Simulation summary

Q: What does r²SCAN+rVV10 give for Ag2CdSiTe4 in I-4?
A: The V/N is 31.0 A^3/atom.

Q: What does DFT (r2SCAN) give for LiRh2As in Fm-3m?
A: The V/N is 12.7 A^3/atom.

Q: What does DFT (LDA) give for TaV2C2 in R-3m?
A: The V/N is 10.7 A^3/atom.

Q: What does r²SCAN+rVV10 give for Al₂MoO₆ in P4₂/mnm?
A: The V/N is 9.5 A^3/atom.

Q: What does DFT (r2SCAN) give for Co₈Fe₄Ga₃Si in R3̄m?
A: The V/N is 11.3 A^3/atom.

Task: estimate the DFT (LDA) result for C₃Mo₂Ti₂ in C2/m.
Answer: V/N 10.9 A^3/atom

Task: estimate the r²SCAN+rVV10 result for Zn2TeS in Cm.
Answer: V/N 23.4 A^3/atom

Q: What does r²SCAN+rVV10 give for La3SiCl3 in I4132?
A: The V/N is 30.0 A^3/atom.

Task: estimate the DFT (r2SCAN) result for Ni₂Zn₅ in P4/mbm.
Answer: V/N 13.1 A^3/atom

Task: estimate the DFT (r2SCAN) result for Ba₄O₁₂PtTi₃ in R3̄m.
Answer: V/N 13.6 A^3/atom

Task: estimate the DFT (r2SCAN) result for ScTi2Rh2 in I4/mmm.
Answer: V/N 18.1 A^3/atom

Q: What does DFT (r2SCAN) give for MoRu2 in Cmcm?
A: The V/N is 14.2 A^3/atom.